TiAl(110) on top of SrMg₂Sb₂(0001); r2SCAN+rVV10; minimum atom–atom distance between film and substrate 2.67 Å; interface dipole (ID) 0.890 eV
LaRh₂(111) on top of Ga₄GeO₈(201̄); r2SCAN+rVV10; minimum atom–atom distance between film and substrate 2.17 Å; interface dipole (ID) -3.07 eV